1. Ni1 S1 Se1(001) surface (Imma), spin-unpolarized: r²SCAN surface energy per unit area 0.52 J/m2
2. Ge1 H2 Si4(01-14) surface (P-3m1): r²SCAN+D4 (remark: may be polar) surface energy per unit area 0.97 J/m2
3. La3YO6 (R-3): HSE calculated electronic band gap 5.39 eV
4. Ge1 P2 S6 (R3): r²SCAN+rVV10 ΔHf -0.26 eV/atom